We ran AM05 on Pd2Si (P31m, No. 157) and found that its mean density of states in a window of roughly ±0.4 eV centred on E_F is 0.208 states/eV per atom.
When a neutral Si vacancy (site 11 of 11) in GeSi11C2 (Cm) (28-atom cell) is calculated with optB88-vdW, the mean density of states in a window of roughly ±0.4 eV centred on E_F is 0.154 states/eV per atom.
We ran GGA-PBEsol on B substituting for Si (next to 3 Ge and 1 Sn) in Si2GeSn (R-3m) (1 in 16) and found that its mean density of states in a window of roughly ±0.4 eV centred on E_F is 0.104 states/eV per atom.
We ran r2SCAN+SOC on a neutral tantalum monovacancy (next to 7 Pt, 1 Rh and 4 Ta) in Ta6RhPt5 (Immm, No. 71) (periodic cell with 36 atoms) and found that its mean density of states in a window of roughly ±0.4 eV centred on E_F is 0.613 states/eV per atom.